Calculated properties

When the gas-phase dissociation GaMe2(OH2)⁺ → GaMe2⁺ + H2O is calculated with ωB97M-V//ωB97X-D3(BJ) (remark: not checked against measurements), the energy of dissociation at 0 K is 1.15 eV. We ran transition-state theory on ωB97M-V//r2SCAN+rVV10 on bis(ethylcyclopentadienyl)ruthenium adsorbed on a full inhibitor layer of acetic acid (bound by AcOH + NH2* → C2H3O2* + NH3; 4.3 per nm²), less one molecule per cell, on amorphous Si$_{3}$N$_{4}$, surface groups: 4.3 NH$_{2}$/nm² + 4.3 NH/nm² (1.16 nm² cell) (remark: not checked against measurements; one patch of a glass that a learned potential made; the slab has a lower form; with estimated vibrations) and found that its activation energy for molecular desorption from the Arrhenius equation at 250 °C is 1.01 eV, its log10[k$_{des}$,mol (s⁻¹)] at 150 °C is 6.2, its log10[k$_{des}$,mol (s⁻¹)] at 250 °C is 8.5 and its log10[k$_{des}$,mol (s⁻¹)] at 350 °C is 10.0. When Zr on W's site beside O on Se's site in free-standing monolayer 2H-WSe2 is calculated with dielectric-dependent range-separated hybrid r2SCAN (remark: depends on the cell's size; such values missed their lab check), the (0/+) defect level above the top of the valence band is 0.14 eV, the (0/+) defect level below the bottom of the conduction band is 2.44 eV and the absolute (+1/0) transition level (vacuum level = 0) is -5.63 eV. We ran r2SCAN+rVV10 on the band of the Si-H stretch of SiH bonded to three Si (one mode per cell) at the reacting site after the step N-H* + SiMe3(NMe2) → N-SiMe3* + HNMe2 on Si(100)-(2×1) with coadsorbed NH$_{2}$ and H (one pair per dimer, all NH$_{2}$ along one edge of the dimer row) (1.2 nm² cell) (remark: the product may have lower forms) and found that its average length of the stretching bonds is 1.494 Å and its Cartesian harmonic force constant k coupling the two atoms along their bond is 15.8 eV/Å². When the gas-phase dissociative ionization e⁻ + PdCl2(PMe3) → PdCl2 + PMe3⁺ + 2 e⁻ is calculated with r2SCAN-D4//ωB97X-D3(BJ) (remark: not checked against measurements), the thermochemical reaction threshold ΔE(0 K) is 10.63 eV. We ran r2SCAN+rVV10 on yttrium-doped Hf$_{0.5}$Zr$_{0.5}$O$_{2}$, monoclinic P21/c polymorph, 6.25% cation-site substitution, 1.56% of O sites vacant as compensation (stress-free, one quasi-random Hf15Zr15Y2O63 cell) and found that its mean strain-clamped static permittivity, electronic plus ionic is 18.1, its lowest principal clamped static permittivity ε^S is 15.4, its intermediate principal clamped static permittivity ε^S is 18.7 and its highest principal static relative permittivity at constant strain is 20.2. When the reaction N2O* → N2* + O* on Rh(111) is calculated with rev-vdW-DF2, the length of the breaking N-O bond in the transition state is 1.54 Å, the magnitude of the imaginary frequency at the transition state in the rigid-slab approximation is 514 cm-1, the net atomic Bader charges summed over the adsorbate in the transition state is -0.69 e and the zero-point vibrational energy correction to the forward reaction barrier is -0.05 eV. We ran optB88-vdW//rev-vdW-DF2 on H atom transfer from adsorbed CH$_{3}$CH(CH$_{3}$)NCCH$_{3}$ to the Al-terminated θ-CuAl$_{2}$(001) surface, leaving CH$_{3}$C(CH$_{3}$)NCCH$_{3}$* (remark: not checked against measurements) and found that its reaction energy at infinite separation of the adsorbed species is 0.38 eV. When VSi$_{2}$(10-12) surface [P6$_{2}$22] (outer planes as cut: VSi/V/VSi/Si at depths of 0.0/0.4/0.8/1.2 Å) is calculated with r2SCAN+rVV10//rev-vdW-DF2 (remark: not checked against measurements), the surface formation energy (at mid-range chemical potentials) is 3.2 J/m^2. When C substituting for one Si atom at a depth of 0.4 Å in Si-terminated TaSi$_{2}$(10-12) (C relaxes off the site) is calculated with RPBE on rescaled rev-vdW-DF2 geometries (remark: the same calculation in rev-vdW-DF2 missed its lab check on pure metals), the ΔE$_{f}$(C_Si) vs. CH$_{4}$(g) − 2 H$_{2}$(g) and solid Si is 3.42 eV and the E$_{segr}$ from a like site at 4.2 Å depth to this site (negative if exothermic) is -1.15 eV. We ran ωB97M-V//ωB97X-D3(BJ) on GeH(NH$_{2}$)$_{3}$⁺ → H⁺ + Ge(NH$_{2}$)$_{3}$ in the gas phase (remark: not checked against measurements) and found that its energy of dissociation at 0 K is 8.26 eV. When the reaction Ru(Me-amd)2(CO)2(g) + 3 [Al(N(CH3)2)3]2(g) → RuAl6(s) + 2 CH3CHNCH3(g) + 9 HN(CH3)2(g) + 9 CH3NCH2(g) + CH2NH(g) + HCN(g) + 2 CO(g) (Me-amd: N,N'-dimethylacetamidinate) is calculated with r2SCAN+rVV10//rev-vdW-DF2 (remark: this method missed its lab check, putting depositions too far uphill), the ΔE$_{elec}$ of reaction is 25.36 eV, the Gibbs free energy of reaction at 200 °C and 1 bar partial pressure of each gas is 7.97 eV, the Gibbs free energy of reaction at 300 °C and 1 bar partial pressure of each gas is 4.66 eV and the Gibbs free energy of reaction at 400 °C and 1 bar partial pressure of each gas is 1.38 eV. When F at the N position in wurtzite InN (charge +2, no free-carrier scattering, 1e20 defects/cm³) is calculated with HSE06 (partly with r2SCAN force constants) + T-matrix and Boltzmann transport (remark: the same calculation in r2SCAN missed its lab check on dopants that give free carriers; the defect's scattering is probably a little low), the lattice thermal conductivity perpendicular to the c axis at 300 K is 57.7 W/m-K and the lattice thermal conductivity along the c axis at 300 K is 56.4 W/m-K. We ran DFT (r2SCAN) on an O atom (bonded to 2 Ga and 2 Zn; 2.51 Å from the defect) at interstitial H (charge -1; as H on metal; nearest metals Zn at 1.7 Å, Ga at 1.7 Å, Zn at 2.9 Å, Zn at 3.0 Å and In at 3.3 Å) in amorphous In-Ga-Zn oxide (In:Ga:Zn = 1:1:2) (remark: not checked against measurements; a learned potential made the glass; usually not the lowest form at this charge; includes a lasting rearrangement of the glass; without the cell's charged background, about 0.2 eV higher per unit of positive charge; with the core hole its sign may differ) and found that its initial-state contribution to the O 1s binding energy shift from the average over O atoms in the defect-free film is -0.10 eV and its ΔE$_{B}$(O 1s, initial state) with respect to the same site in the defect-free cell is -0.12 eV. When an In atom (neighbours O at 2.11, 2.12, 2.15, 2.19, 2.24 and 2.36 Å; nearest metal In at 3.12 Å; 2.94 Å from the defect) at interstitial H (charge +1; as a hydroxyl; nearest metals Zn at 2.5 Å, Zn at 2.5 Å, In at 2.8 Å, In at 2.9 Å and In at 3.1 Å) in amorphous ternary oxide containing indium and zinc in a mole ratio of 1 to 1 is calculated with LAK ΔSCF on r2SCAN geometries (remark: not checked against measurements; a learned potential made the glass; without the cell's charged background, about 0.2 eV higher per unit of positive charge), the In 3d core-level binding energy shift relative to the In average in the defect-free film is 0.07 eV. We ran HSE06 (partly with r2SCAN force constants) + T-matrix and Boltzmann transport on Sn at the Ga position in alpha-Ga$_{2}$O$_{3}$ [R-3c] (charge +1, no free-carrier scattering, 1e20 defects/cm³, averaged over directions) (remark: the same calculation in r2SCAN missed its lab check on dopants that give free carriers; the defect's scattering is probably a little low) and found that its κ$_{lat}$ at 300 K with the defect modeled as a pure force-constant perturbation is 14.3 W/m-K. We ran HSE06 on r2SCAN+rVV10 geometries on polar orthorhombic (Pca21) ZrO$_{2}$ with Ca on 6.25% of the cation sites and compensating vacancies on 3.12% of the O sites (stress-free, one quasi-random Zr30Ca2O62 cell, lowest unconstrained path found for polarization reversal in 32 formula units) (remark: not checked against measurements; the polar phase is strongly distorted) and found that its ferroelectric switching barrier is 20.7 meV per formula unit. When the reaction [C4H7O2]* + Hf(NMe2)4 → NMe2* + [C4H7O2]Hf(NMe2)3 (Hf(NMe2)4 = tetrakis(dimethylamido)hafnium) at a full inhibitor layer of butanoic acid (bound by nPrCOOH + OH* → C4H7O2* + H2O; 3.4 per nm²) on amorphous SiO2 with 4.1 OH per nm² (1.45 nm² cell) is calculated with rev-vdW-DF2//r2SCAN+rVV10 (remark: not checked against measurements; one patch of a glass that a learned potential made; the separated products may be too high; the slab has a lower form), the reaction energy from the separated reactants to the separated products is -0.28 eV. When substitutional N on the O site in the Mo(110)/m-HfO$_{2}$(010)/Mo(110) metal–insulator–metal stack (1.4 Å from the electrode's outer plane at interface 1, at a site bonded to 2 Hf + 2 Mo, 9.4×10¹³ per cm²) is calculated with DFT (r2SCAN) (remark: one site in one model; only its sign was checked against measurements), the electron barrier shift (positive for an increase in effective work function) is 0.07 eV. When an O atom (bonded to 4 In; 2.39 Å from the defect) at an O vacancy (charge +2; the missing O was bonded to 4 In; nearest metals In at 2.1 Å, In at 2.4 Å, In at 2.6 Å, In at 2.6 Å and Zn at 3.4 Å) in amorphous InGaZnO_x (In/Ga/Zn molar ratio 10/1/1) is calculated with DFT (r2SCAN) (remark: not checked against measurements; a learned potential made the glass; without the cell's charged background, about 0.2 eV higher per unit of positive charge; with the core hole its sign may differ), the initial-state contribution to the O 1s binding energy shift from the average over O atoms in the defect-free film is 0.59 eV and the ΔE$_{B}$(O 1s, initial state) with respect to the same site in the defect-free cell is 0.42 eV. We ran RPBE on F at the coincidence interface of Ru(0001) with Ti-terminated TiN(111) (one solute atom per 1.01 nm², matched at 16:13 surface cells, rotated by 13.9°, TiN strained by 0.3% and 0.3%) (remark: the same calculation in r2SCAN missed its lab check; an idealized interface, with no sites tried inside the TiN; the conductor would break within itself first) and found that its Rice-Wang strengthening energy per solute atom (positive = strengthening, negative = embrittling), solute remaining on the TiN surface is -3.89 eV. We ran LAK on r2SCAN geometries on an O atom (of a hydroxyl; neighbours Zn at 2.12 Å (which has 4 O), In at 2.29 Å (5 O), In at 2.60 Å (6 O); H at 0.986 Å; 0.99 Å from the defect) at interstitial H (charge +1; as a hydroxyl; nearest metals Zn at 2.6 Å, Zn at 2.6 Å, In at 2.8 Å, In at 2.9 Å and Ga at 3.2 Å) in underdense amorphous InGaZnO$_{4}$ of density 5.24 g/cm³ (remark: such values missed their lab check; a learned potential made the glass) and found that its ¹⁷O quadrupole coupling C_Q (eQV_zz/h) is -5.28 MHz and its EFG asymmetry parameter η is 0.37. We ran transition-state theory on ωB97M(2)//PBE0-D3(BJ) on the gas-phase reaction Nb(NtBu)(NEt2)3 + NH3 → Nb(NtBu)(NH2)(NEt2)2 + HNEt2 (remark: not checked against measurements; the barrier from the reactants' complex may be much higher) and found that its base-10 logarithm of the per-molecule reaction rate in s⁻¹ at 200 °C and p(co-reactant) = 100 Pa is -2.6, its base-10 logarithm of the per-molecule reaction rate in s⁻¹ at 300 °C and p(co-reactant) = 100 Pa is -1.9 and its base-10 logarithm of the per-molecule reaction rate in s⁻¹ at 400 °C and p(co-reactant) = 100 Pa is -1.3. We ran DFT (r2SCAN) on the O atom occupying a grain-boundary interstice in hcp Ru, asymmetric 22° boundary, (10 -9 -1 7)/(5 -11 6 7) (site ranked 2 of 136 from the most stable by a learned potential, 0.84 solute atoms per nm²) and found that its nearest-neighbour O–Ru spacing (minimum) is 1.97 Å, its q$_{Bader}$(O solute) is -1.00 e and its V$_{Vor}$ of solute O is 11.6 Å^3.